crystal & system & method & remark & result \\
\hline
thermal ALD of Mo2N on Mo/N-terminated β-Mo2N(001) from Mo((CH3)3CN)2(N(CH3)2)2, then NH3, then H2 & doses: 10 Pa for 2 s then 100 Pa for 10 s then 100 Pa for 10 s, with 5 s purges & a mean-field microkinetic model on r²SCAN+rVV10//rev-vdW-DF2 (worse than guessing on published processes) & this model missed its lab check; the model lacks some of a nitride's states, so a lack of growth may be false; the model has no sink for the precursor's carbon, so any that stays limits growth; saturation is unsure, as dense layers rebuild the surface; self-limited growth, off the film's composition, with solid C favoured & net areal density of Mo atoms added per cycle at 400 °C 0.21 atoms/nm²; net areal density of N atoms added per cycle at 400 °C 0.21 atoms/nm² \\
thermal ALD of MoSi2 on Si-terminated hexagonal MoSi2(10-11) from Mo(N(CH3)2)4, then SiH4, then H2 & doses: 10 Pa for 2 s then 100 Pa for 10 s then 100 Pa for 10 s, with 5 s purges & a mean-field microkinetic model on optB88-vdW//rev-vdW-DF2 (worse than guessing on published processes) & this model missed its lab check; growth from the precursor alone may be false; the model has no sink for the precursor's carbon, so any that stays limits growth; saturation is unsure, as dense layers rebuild the surface; unlimited, CVD-like growth from an endless supply of gas, off the film's composition, with solid MoC favoured & net areal density of Mo atoms added per cycle at 100 °C 10 atoms/nm²; net areal density of Si atoms added per cycle at 100 °C 4.2 atoms/nm² \\
molybdenum deposition on the (111) face of molybdenum via thermal ALD half-cycles of Mo(N(CH$_3$)$_2$)4 and O$_3$ & doses: 10 Pa for 2 s then 100 Pa for 10 s, with 5 s purges & a mean-field microkinetic model on r²SCAN+rVV10//rev-vdW-DF2 (worse than guessing on published processes) & this model missed its lab check; the growth of metal is probably false, as such processes give oxides; the model has no sink for the precursor's carbon, so any that stays limits growth; saturation is unsure, as dense layers rebuild the surface; no growth of Mo, with solid MoO2 favoured; that may be false, as this functional puts deposition too far uphill & net areal density of Mo atoms added per cycle at 100 °C 0.00 atoms/nm²; net areal density of Mo atoms added per cycle at 200 °C 0.00 atoms/nm²; net areal density of Mo atoms added per cycle at 300 °C 0.00 atoms/nm² \\
Mo(CO)6/SiH4/H2 thermal ALD of Mo5Si3 (dosed in that order) on Si-terminated Mo5Si3(110) & doses: 10 Pa for 2 s then 100 Pa for 10 s then 100 Pa for 10 s, with 5 s purges & a mean-field microkinetic model on r²SCAN+rVV10//rev-vdW-DF2 (worse than guessing on published processes) & this model missed its lab check; growth from the precursor alone may be false; the model has no sink for the precursor's carbon, so any that stays limits growth; no growth of Mo5Si3; that may be false, as this functional puts deposition too far uphill & net areal density of Mo atoms added per cycle at 300 °C 0.070 atoms/nm²; net areal density of Si atoms added per cycle at 300 °C 0.14 atoms/nm² \\